Simulation summary

| crystal | space group | system | functional | remark | result |
|---|---|---|---|---|---|
| gaseous In(OMe) | - | name: methoxoindium | CCSD(T)//ωB97X-D3(BJ) | not checked against measurements; more diffuse functions might bind the anion more | adiabatic electron affinity 0.14 eV; E(neutral) − E(anion) at the anion's equilibrium geometry 0.19 eV |
| zinc-blende GeSi | - | Nb-on-Si substitution (Nb<sub>Si</sub>), ordered approximant, q = -1 defect with 2 unpaired e⁻, free-carrier scattering not included | HSE06 (partly with r²SCAN force constants) + T-matrix and Boltzmann transport | the same calculation in r2SCAN missed its lab check on dopants that give free carriers; leaves out scattering by the defect's spin or reorientation; from a small supercell, whose images affect the defect strongly; the real, disordered material conducts heat much less well | phononic thermal conductivity at 300 K with 1 × 10¹⁷ defects per cubic centimeter 131 W/mK; phononic thermal conductivity at 300 K with 1 × 10¹⁸ defects per cubic centimeter 121 W/mK; k<sub>L</sub> (300 K, defect conc. 1e19 cm⁻³) 87.6 W/mK; lattice thermal conductivity at 300 K for a defect concentration of 1 × 10²⁰ cm⁻³ 42.4 W/mK; lattice thermal conductivity κ<sub>L</sub> (300 K, 1e21 defects/cm³) 15.5 W/mK |
| SiHI2 adsorbed on Si-terminated PtSi(011) (axes b < a < c) precovered with 3.8 CH2CHCH2 per nm² | - | supercell area of 1.58 nm² | RPBE//rev-vdW-DF2 | the same calculation in rev-vdW-DF2 missed its lab check on clean surfaces | formation energy referenced to gas-phase HI, SiH<sub>4</sub> and H<sub>2</sub> -1.05 eV; adsorption energy penalty vs. the clean surface (positive = weaker binding) 0.80 eV |
| monoclinic HfO<sub>2</sub> | P2<sub>1</sub>/c, monoclinic | Te-on-O substitution (Te<sub>O</sub>), O site with Hf coordination number 4 and average bond distance 2.20 Å, supercell moment 1 μB for charge +3, 0 μB for charge +2, metastable atomic arrangement for charge +2 | HSE | it has rearranged away from the named sites; one charge is never the lowest (negative U); the host also self-traps holes; such barriers missed their lab check, and real ones can be far lower | E<sub>b</sub>,p (classical, CC diagram, q = +2 before capture) 0.43 eV; Marcus-theory energy barrier to hole capture, initial charge +2 0.25 eV |
| TiN(111) with a monolayer of O occupying the next N sites and an H:O ratio of 1:3 in that layer, versus amorphous SiO<sub>2</sub> with 4.1 OH per nm² | - | initial uptake of tricarbonyl(trimethylenemethane)ruthenium after the inhibitor acetic acid (100 Pa; a full layer wherever it stays), P<sub>prec</sub> = 10 Pa | transition-state theory on r²SCAN+rVV10 (no better than guessing on published processes) | this method missed its lab check on sticking probabilities; first steps on ideal surfaces, not a film's selectivity; one patch of a glass that a learned potential made; the reference surface relaxed to a lower form; the slab has a lower form; this approach missed its lab check on selectivity; uptake on SiO2 may be too high; uptake on oxidised TiN is rough | log10(rate on oxidised TiN / rate on SiO<sub>2</sub>) at 150 °C 6.0; log10(rate on oxidised TiN / rate on SiO<sub>2</sub>) at 250 °C 5.0 |
| a-Ga-Zn-O (cation ratio Ga:Zn = 1:2) | - | O atom (neighbours Ga at 1.87 Å (which has 3 O), Zn at 1.94 Å (4 O), Zn at 1.95 Å (3 O); 2.6 Å from the defect) at an O vacancy holding one H (charge 0; as H on metal; the missing O was bonded to 2 Ga and 1 Zn; nearest metals Zn at 1.9 Å, Ga at 2.0 Å, Ga at 2.0 Å, Zn at 2.5 Å and Ga at 3.3 Å) | HSE06 on r²SCAN geometries | not checked against measurements; a learned potential made the glass; it may ionize in a larger cell; this form is never the stable one in HSE06 | ¹⁷O Fermi contact term -44.0 MHz; ¹⁷O hyperfine principal value (smallest in magnitude) -32.6 MHz; principal ¹⁷O HFCC (middle in magnitude) -33.1 MHz; principal ¹⁷O HFCC (largest in magnitude) -66.2 MHz |
| reaction Ta((CH3)3CN)(N(CH3)2)(NH)* → Ta((CH3)3CN)(N(CH3)2)* + NH* on N-terminated ε-TaN(10-11) | - | - | rev-vdW-DF2 | this method puts whole depositions too far uphill | reaction energy relative to isolated adsorbed species, without coadsorbate interactions 0.12 eV |
| diamond cubic Si | Fd-3m, cubic | N–Al complex (N<sub>Si</sub>–Al<sub>Si</sub>), most stable geometry for each charge state | r²SCAN | - | E(0/-) - E<sub>VBM</sub> 0.72 eV; pressure coefficient of the (0/-1) transition level relative to the valence band maximum 49 meV/GPa; rate of change with pressure of E<sub>C</sub> − E<sub>T</sub> for the (0/-1) level -66 meV/GPa |
| V_O in a monoclinic-HfO<sub>2</sub>(001) stack between Ti<sub>3</sub>AlC(001) electrodes | - | distance to the outermost electrode plane 7.4 Å, interface 1, in HfO<sub>2</sub> (monoclinic), coordination 3 Hf, sheet density 7.5×10¹³ cm⁻² | LAK | one site in one model; far spins add noise; not checked against measurements | formation energy at the metal gate Fermi level, chemical potential from O<sub>2</sub> molecules 6.75 eV; gettering energy of this site's O into interior interstitial sites of the electrode (negative = favorable) 2.90 eV; E<sub>scav</sub>(O), this site → pre-existing V_C in the electrode (negative = exothermic) 1.59 eV; ΔE for O transfer from this site to the nearest interface (negative = exothermic) 1.20 eV |
| gaseous SeO2(OH) | - | name: hydroxodioxoselenium | ωB97M-V//ωB97X-D3(BJ) | not checked against measurements | adiabatic ionization potential 10.43 eV; VEA 3.43 eV; adiabatic electron affinity 3.93 eV; E(neutral) − E(anion) at the anion's equilibrium geometry 4.20 eV |
| a-InGaZnO<sub>4</sub> obtained at a quenching rate of 270 K ps⁻¹ | - | O atom (neighbours In at 2.11 Å (which has 5 O), In at 2.25 Å (6 O), In at 2.27 Å (6 O), In at 2.39 Å (6 O)), pristine, quenched model 3, 1 eV broadening, energies calibrated against the measured ZnO peak | r²SCAN with half a core hole | such values missed their lab check; a learned potential made the glass | oxygen K-edge XAS onset (0.25 Mb cross-section threshold) 531.18 eV; O K-edge XAS centroid (528–548 eV) 537.98 eV; energy of the 1st of 3 peaks in the oxygen K-edge X-ray absorption spectrum 533.0 eV; O K-edge absorption peak energy (2nd of 3 peaks) 537.6 eV; energy position of peak 3 of 3 in the O K-edge absorption spectrum 545.3 eV |
| surface reaction CH<sub>2</sub>CHCHCCH<sub>2</sub>_ads → CH<sub>2</sub>CCHCCH<sub>2</sub>_ads + H_ads on single-crystal Mo(111) | - | - | optB88-vdW//rev-vdW-DF2 | the same calculation in rev-vdW-DF2 missed its lab check | reaction barrier measured from the adsorbed reactant 0.61 eV; E<sub>a</sub>,app (from the gas-phase reactant) -2.89 eV |
| gallium phosphide GaP | F-43m, cubic | coherent (111) twin boundary, rotation-type twin, free-carrier density 2×10²⁰ e⁻/cm³ | r²SCAN | - | expansion normal to the fault plane 0.013 angstrom |
| gaseous MnO3Cl | - | name: chlorotrioxomanganese | ωB97M-V//ωB97X-D3(BJ) | spin-contaminated | positive-ion energy change on relaxing from the neutral's geometry (ion undergoes rearrangement) -1.64 eV |
| a-Ga-Zn-O (cation ratio Ga:Zn = 5:1) | - | Ga atom (neighbours O at 1.90, 1.91, 1.91, 1.97 and 2.01 Å; nearest metal Ga at 2.84 Å; 5.17 Å from the defect) at an O vacancy (charge +1; the missing O was bonded to 3 Ga; nearest metals Ga at 1.9 Å, Ga at 2.1 Å, Ga at 2.4 Å, Ga at 2.4 Å and Ga at 3.2 Å) | r²SCAN | a learned potential made the glass; this form is never the stable one in HSE06 | local s spin magnetization inside the PAW sphere 0.002 electrons; α minus β p-electron population in the atom's PAW sphere 0.002 electrons; local d spin magnetization in the PAW sphere 0.001 electrons |
| amorphous Al2O3 with 7.2 OH per nm² | - | reaction O-H* + MoO2Cl2 → O-MoO2Cl* + HCl at a full inhibitor layer of 1,2,4-triazole (bound by triazole + OH* → C2H2N3* + H2O; 2.7 per nm²), 1.11 nm² cell, gas at 10 Pa | transition-state theory on HSE06-D3(BJ)//r²SCAN+rVV10 | not checked against measurements; from a constrained structure, not a true saddle; one patch of a glass that a learned potential made; the slab has a lower form; with estimated vibrations | log10 of the net turnover frequency in s⁻¹ at 250 °C, neglecting competing reactions 2.1; log10 of the net turnover frequency in s⁻¹ at 400 °C, neglecting competing reactions 1.6; log10 of the net turnover frequency in s⁻¹ at 550 °C, neglecting competing reactions 1.3 |